{"formula": "Y2OS2", "sg": "Cmc21", "xc": "MACE-MPA-0+D3(BJ) (machine-learned potential)", "remark": "without LO-TO splitting", "maximum zone-center phonon frequency (no LO-TO splitting) [cm-1]": 411}
{"formula": "GaMo₂C", "sg": "R3m", "xc": "PET-OMat-S (machine-learned potential)", "remark": "without LO-TO splitting", "maximum zone-center phonon frequency (no LO-TO splitting) [cm-1]": 593}
{"formula": "SrMgPd2Zn2", "sg": "P-3m1", "xc": "PBEsol", "remark": "without LO-TO splitting", "maximum zone-center phonon frequency (no LO-TO splitting) [cm-1]": 244}
{"formula": "Ga₃InSb₃As", "sg": "Pmm2", "case": "[100] axis strained uniaxially by -0.75%", "xc": "PBEsol", "remark": "without LO-TO splitting", "maximum zone-center phonon frequency (no LO-TO splitting) [cm-1]": 236}